First-principles data

1. Ge3 Se8 Sn1 (P-4): GGA-PBEsol lowest zone-center optical phonon frequency (negative if imaginary) 32.15 cm⁻¹, mean clamped-ion dielectric constant 8.172, directionally averaged lattice thermal conductivity κ$_L$ at 300 K 0.839 W/(m K), lattice thermal conductivity perpendicular to the c axis at 300 K 0.804 W/(m K), c-axis lattice thermal conductivity at 300 K 0.909 W/(m K), directionally averaged lattice thermal conductivity at 300 K without isotope scattering 0.848 W/(m K)